| formula | system | functional | remark | thermodynamic energy threshold E$_{thr}$ at 0 K [eV] |
|---|---|---|---|---|
| gas-phase reaction e + IrHF → IrH + F⁺ + 2e | - | CCSD(T)//ωB97X-D3(BJ) | not checked against measurements; a ground state's spin is unsure | 21.23 |
| gas-phase dissociative ionization e⁻ + BH2(NHtBu) → BH(NHtBu)⁺ + H + 2 e⁻ | - | CCSD(T)//ωB97X-D3(BJ) | not checked against measurements | 10.72 |
| the gas-phase dissociative ionization e⁻ + GeH2(PH3) → GeH2⁺ (as loosely held pieces) + PH3 + 2 e⁻ | - | PBE0-D3(BJ)//ωB97X-D3(BJ) | not checked against measurements | 9.79 |
| gas-phase dissociative ionization e⁻ + GaMe2(SiMe3) → GaMe(SiMe3)⁺ + CH3 + 2 e⁻ | - | ωB97M-V//ωB97X-D3(BJ) | not checked against measurements | 8.53 |
| gas-phase dissociative electron attachment e⁻ + SiCl2(SMe2) → SiCl(SMe2) + Cl⁻ | - | r²SCAN-D4//ωB97X-D3(BJ) | not checked against measurements | 0.62 |
| gas-phase electron-impact dissociative ionization CF$_3$SO$_3$H + e⁻ → CF$_3$SO$_2$⁺ (weakly bound complex) + OH + 2e⁻ | parent molecule: trifluoromethanesulfonic acid | B2GP-PLYP-D3(BJ)//ωB97X-D3(BJ) | not checked against measurements | 13.03 |
| the gas-phase dissociative ionization e⁻ + Te(NHMe)2 → Te(NHMe) + NHMe⁺ (rearranged) + 2 e⁻ | - | r²SCAN-D4//ωB97X-D3(BJ) | not checked against measurements | 7.99 |
| gas-phase reaction e + LuOF → LuF + O⁺ + 2e | - | ωB97M-V//ωB97X-D3(BJ) | not checked against measurements | 18.74 |